DFT results

formula & space group & functional & result \\
\hline
KAlSiO4 & P31c & HSE06 & calculated minimum vertical gap between the valence and conduction bands 6.34 eV \\
Zr(OH)2F2·5H2O & P2/c & derived from perturbation theory for the dielectric response (r2SCAN) & highest principal index of refraction 1.58; max. principal BEC of Zr 5.42 e \\